Calculated properties

compound & case & method & average interatomic distance in the bonds that stretch [Å] \\
\hline
Mo(110) with no preadsorbed species & band of the Ti-Cl stretch of Cl bonded to Mo and Ti (one mode per cell) at the reacting site before the step TiCl2* → TiCl* + Cl* (earlier: TiCl4 dissociates at its bond to Cl, then the fragment gives Cl to the face), computational cell 1.1 nm² in area & rev-vdW-DF2 & 2.325 \\